First-principles data

compound & space group & case & functional & remark & result \\
\hline
3C-SiC (space group F-43m) doped with 1.5×10²¹ cm⁻³ Mn occupying 3.12% of the Si sites & - & neutral dopants in a periodic supercell, undoped r2SCAN lattice parameters & r²SCAN & not checked against measurements & mean linear lattice strain if the cell were freed 0.140 %; linear lattice strain per dopant density 0.92 Å³; calculated change in the band gap from the dopants' lattice strain alone 0.003 eV \\
an extra Co atom in borophosphosilicate glass with three B and two P to 14 Si & - & charge -1, Fermi level at mid-gap, mean over cells' lowest sites & HSE06 on r2SCAN geometries & not checked against measurements; the glass is a bond-switching model & solution energy (against a free Co atom) -0.53 eV \\
N/Ge(100), coverage 6.3 N nm⁻², adsorbed on the clean p(2×2) buckled-dimer reconstruction & - & removal of one surface atom as Ge(g), 1.28 nm² surface cell & HSE06//r2SCAN+rVV10 & not checked against measurements; a rebuilt layer, which a real surface needn't reach; an upper bound & removal energy (at the easiest site found, with any ligands taken from the surface) 4.21 eV \\
Al$_{3}$Ru$_{2}$ & I4/mmm, no. 139 & unsupported (101) film with a thickness of 0.36 nm, made, 6 atomic planes, both surfaces truncated at the Al plane 0.58 Å above the next Al plane, current in the [1-1-1] direction at 300 K & PBEsol on rescaled r2SCAN geometries & not checked against measurements; partly reconstructed from the ideal cut & ballistic conductance per width 1.66 G₀/nm; ballistic conductance per cross-sectional area 0.358 ×10¹⁵ S/m²; ratio to the bulk's ballistic conductance per area 1.08; ratio to the bulk's conductivity (at the same constant relaxation time) 0.742 \\
amorphous phase of In-Ga-Zn-O with 3:1:1 cation stoichiometry & - & O atom (bonded to 2 In and 1 Ga; 4.00 Å from the defect) at an O vacancy holding one H (charge +1; as H on metal; the missing O was bonded to 3 In; nearest metals In at 2.0 Å, In at 2.1 Å, In at 2.3 Å, Zn at 2.8 Å and Ga at 3.3 Å) & LAK on r2SCAN geometries & such values missed their lab check; a learned potential made the glass; includes a lasting rearrangement of the glass & quadrupole coupling C_Q of ¹⁷O 4.67 MHz \\
the reaction CH3OH* → CH3* + OH* on Ru(0001) precovered with 1.3 cod per nm² & - & 1.59 nm² cell, cod: 1,5-cyclooctadiene & optB88-vdW//rev-vdW-DF2 & the same calculation in rev-vdW-DF2 missed its lab check on clean surfaces' barriers & activation barrier from the adsorbed reactant 1.57 eV; reverse activation barrier from the separately adsorbed products 2.12 eV; energy of the transition state relative to the gas-phase reactant 0.92 eV \\
monoclinic ZrO2 & P21/c & Mg on Zr's site next to a vacancy of O, charge -2, on the O site with 4 Zr at 2.15 to 2.27 Å, atom: Mg with 6 O at 2.02 to 2.43 Å, part of the defect & r²SCAN & the vacancy's electrons may be shared out unevenly & Bader charge of Mg (ground state) 1.70 e \\
amorphous indium gallium oxide with an atomic In:Ga ratio of 1:2 & - & In atom (with a share of the trapped electrons; neighbours O at 2.15, 2.23, 2.25 and 2.31 Å; nearest metal Ga at 2.74 Å; 1.59 Å from the defect) at an O vacancy (charge 0; the missing O was bonded to 1 In and 2 Ga; nearest metals In at 1.6 Å, Ga at 1.7 Å, Ga at 2.4 Å, Ga at 3.2 Å and Ga at 3.7 Å) & r²SCAN & a learned potential made the glass & gain of s electrons in the atom's sphere (relative to the same atom without the defect) 0.14 \\
InAl3As4 & P-43m & Re on Al's site, an ordered alloy & G₀W₀@r2SCAN + r2SCAN relaxation energies & spin-orbit coupling matters here, and is left out; less sure for a partly filled d or f shell; not converged with the cell's size; not checked against measurements & transition level above valence band (+1/0) 0.89 eV; transition level above valence band (0/-1) 1.92 eV \\
gaseous Cu(NH2)(acac) & - & name: (acetylacetonato)(amido)copper & binary-encounter-Bethe (BEB) theory on G0W0 levels//ωB97X-D3(BJ) & not checked against measurements & electron-impact ionization rate coefficient (Maxwellian electrons, kT = 2 eV) 5.8e-16 m³/s; electron-impact ionization rate coefficient (Maxwellian electrons, kT = 3 eV) 4.2e-15 m³/s; electron-impact ionization rate coefficient (Maxwellian electrons, kT = 5 eV) 2.6e-14 m³/s; electron-impact ionization rate coefficient (Maxwellian electrons, kT = 10 eV) 1.4e-13 m³/s \\
near-interface Ge dangling bond with two Si and one Ge back-bonds at SiO$_{2}$ on strain-relaxed Si$_{0.75}$Ge$_{0.25}$(001) & - & 0.9 Å into the Si0.75Ge0.25 from interface 1, total charge +1, reaction: Ge-H → bare Ge + H in a nearby bond & HSE06 + transition-state theory with a kT/h prefactor & one path at one site in one model; the products have a lower arrangement; this method missed its lab check & log10 of the zero-point-corrected reverse rate per second (at 125 °C) 9.7; log10 of the zero-point-corrected reverse rate per second (at 400 °C) 11.2 \\
α-cristobalite SiO2(101) with 4.9 single silanols per nm² & - & V atom (in ClOV; bonded to O and Cl, and to 2 O of the surface) of the adsorbed product of the step O-VOCl2* + H → O-VOCl* + HCl (earlier: VOCl3 binds at O-H and loses Cl as HCl), coverage 0.61 per nm² & HSE06 ΔSCF on r2SCAN+rVV10 geometries & its lab check passed, but had no case like this; its calibration, in a metal, may not carry over; the product may have lower forms; less sure, as electrons probably drifted into a level that the hole pulls down; about the mean of a spin-split line; less sure for a transition metal in a compound & core-level V 2p3/2 binding energy (from the vacuum level of the adsorbate-free surface, calibrated to one measured line) 522.20 eV \\
amorphous In-Ga-Zn oxide (In:Ga:Zn = 4:1:1) & - & O atom (bonded to 2 In, 1 Ga and 1 Zn; 3.40 Å from the defect) at an O vacancy holding one H (charge +1; as H on metal; the missing O was bonded to 2 In, 1 Ga and 1 Zn; nearest metals Ga at 1.6 Å, Zn at 2.1 Å, In at 2.4 Å, In at 2.5 Å and Ga at 3.2 Å) & LAK on r2SCAN geometries & such values missed their lab check; a learned potential made the glass & quadrupole coupling C_Q of ¹⁷O 1.47 MHz \\
hydroxylated (001)-oriented monoclinic HfO$_{2}$ surface with 7.6 × 10¹⁴ bridging OH/cm² & - & band of the Mo-O stretch of O bonded to Hf and Mo (one mode per cell) at the reacting site after the step O-H* + O-MoO2Cl* → (O)2MoO2* + HCl (earlier: MoO2Cl2 binds at O-H and loses Cl as HCl), cell area 1.1 nm² & r2SCAN+rVV10 & the product may have lower forms & mean length of the stretching bonds 1.789 Å; Cartesian force constant between the bond's two atoms (along the bond) 28.6 eV/Å² \\
As$_{2}$Se$_{3}$ in non-crystalline form & - & reaction As-Se + HF → As-F + H-Se of one molecule with one As-Se bond, precursor state, intact molecule beside a representative 2.4 Å bond in a 100° As–Se–As bridge, target As bound to 3 Se, departing Se to 2 As & r2SCAN+rVV10 & a learned potential made the glass & Bader charge of the attacked As 0.49 e; Bader charge of the leaving Se -0.31 e; Bader charge of the molecule's F -0.80 e; Bader charge of the transferred H 0.70 e \\
monoclinic Ga$_{2}$O$_{3}$ & - & (Ca$_{\mathrm{Ga}}$ + Fe$_{\mathrm{Ga}}$) complex, charge +1, spin 3/2, on the Ga site with 6 O at a mean 2.00 Å and the Ga site with 6 O at a mean 2.00 Å, about C1 symmetry, nucleus: O with 1 Fe at 1.74 Å, 1 Ga at 1.92 Å and 1 Ca at 2.28 Å, 1.74 Å from the atom with the most spin & DD-PBE0 on HSE06 geometries & the ground state is unsure & isotropic ¹⁷O hyperfine coupling a -11.8 MHz; axial ¹⁷O hyperfine coupling b (A∥ = a + 2b) 10.4 MHz; quadrupole coupling eQVzz/h of ¹⁷O -7.12 MHz; net spin on the atom (in its Voronoi cell) 0.197 electrons \\